First-principles data

Formula, Symmetry, System, Functional, Result, observed
indium gallium aluminum phosphide In2GaAlP4, Cm, -3.6% (100) biaxial strain, GGA-PBEsol, lowest optical phonon frequency at Γ (imaginary shown as negative) 51.29 cm^-1, -
Y2GeO5, Cmc21, on the lattice of Bi2GeO5, r²SCAN, lowest optical phonon frequency at Γ (imaginary shown as negative) 57.59 cm^-1; mean high-frequency relative permittivity 3.558; static refractive index n(0) averaged over directions 1.886, unstrained Y2GeO5 (phase not stated): refractive index = 1.848
HfPtGa intermetallic, P63/mmc, -, optB86b-vdW, lowest optical phonon frequency at Γ (imaginary shown as negative) 52.01 cm^-1, -
Cu2ZnSnSe3Te, Cm, -, GGA-PBEsol, lowest optical phonon frequency at Γ (imaginary shown as negative) 53.33 cm^-1, -
ScHfZn4 intermetallic, P4/mmm, -, PET-MAD-S 1.6 (machine-learned potential), lowest optical phonon frequency at Γ (imaginary shown as negative) 83.40 cm^-1, -
TiMo2SiC4, P3m1, -, HSE, lowest optical phonon frequency at Γ (imaginary shown as negative) 120.1 cm^-1, -
Nb3Pd2 intermetallic, I4/mmm, +1.5% (001) biaxial strain, PET-OMat-S (machine-learned potential), lowest optical phonon frequency at Γ (imaginary shown as negative) 65.48 cm^-1, -
scheelite-type ZrSiO4, -, at 5 GPa, r²SCAN, lowest optical phonon frequency at Γ (imaginary shown as negative) 206.2 cm^-1; mean high-frequency relative permittivity 4.213; static refractive index n(0) averaged over directions 2.053; linear birefringence (e-ray index minus o-ray index) -0.007, "ZrSiO4 (phase not stated) at ambient pressure: electronic permittivity = 3.8 (from refractive index squared); ZrSiO4 (zircon, I41/amd) at ambient pressure: refractive index = 1.95 (average value), size of the birefringence = 0.055 (single crystal, visible)"